r²SCAN+rVV10 run on BPSG with an atomic ratio B:P:Si = 3:2:14 (modeled as Si28B6P4O75), one He atom, bottleneck ring of one model cell (5 Si, 1 B, 1 P, 7 O), center-to-nearest-atom distance 2.16 Å in the undisturbed glass, minimum contact distance 2.31 Å (He···O) (remark: the glass is a bond-switching model) finished: length of the diffusive jump over the energy barrier = 4.8 angstrom, max net atomic shift over the hop (glass atoms only) = 0.1 angstrom, energy barrier for that single jump from its higher-energy side at coarser settings = 0.15 eV, migration energy E_m for that individual jump from its deeper side, computed with coarser settings = 0.21 eV